Crystal & Symmetry & Case & Functional & Result \\
\hline
Sr$_{2}$SiS$_{4}$ & Ama2 & neutral Li at an interstitial site, 28-atom cell & r2SCAN meta-GGA & net spin moment of the cell 1 μB; largest spin moment on one atom 0.085 μB \\
Y$_{6}$Ga$_{2}$O & Fm$\bar{3}$m & - & DFT (PBEsol) & density of states within about 0.4 eV of the Fermi level 0.847 states/eV per atom \\
Cd$_{5}$ZnS$_{3}$Se$_{3}$ & R3 & substitutional Bi on the Se site (site 3 of 3), 1 in 12 & DFT-LDA & net spin moment of the cell 0.958 μB; largest spin moment on one atom 0.295 μB \\
V$_{5}$Al$_{2}$ (1 0 0) surface & C2/m & 4.6 Å film & DFT (PBEsol) & work function 3.87 eV \\